DFT results

compound	symmetry	system	theory	specific surface energy [J m⁻²]
Ag2CdSnTe3S	Cm	(010) surface	r2SCAN	0.34
Sb3 Se6 Y1(100) slab	P2_1/m	-	r2SCAN+rVV10	0.27